DFT results

r2SCAN predicts that HgO₈Pt₂V₂ in Fddd, #70 has a largest local spin magnetic moment μ_spin of 0.000 μB.
PBE+U gives BiCa₃Mn₄O₁₂ in Pm, #6 a largest local spin magnetic moment μ_spin of 3.480 μB.
PBEsol+D3(BJ) gives CeLaO₃ in P3m1, #156 ((0001) plane strained biaxially by +1.6%) a largest local spin magnetic moment μ_spin of 0.788 μB.
r2SCAN predicts that Cr₈Fe₃NiO₁₆ in P1, #1 has a largest local spin magnetic moment μ_spin of 3.590 μB.
Experiment gives PbFe0.5Nb0.5O3 (alloy, rhombohedral perovskite, R3) an ordered moment of 0.8 μB (polycrystal, for Fe, 77 K, neutron diffraction). HSEsol predicts that FeNbO₆Pb₂ in P4/mmm, #123 has a largest local spin magnetic moment μ_spin of 4.250 μB.
PBE+U predicts that BaGdAuAl3 in Fddd has a largest local spin magnetic moment μ_spin of 6.960 μB.
r2SCAN gives Ba4VRuO8 in P4/mmm a largest local spin magnetic moment μ_spin of 1.010 μB.
PBE predicts that Fe₈Hf₆Si₇V₈ in Fm3̄m, #225 has a largest local spin magnetic moment μ_spin of 0.730 μB.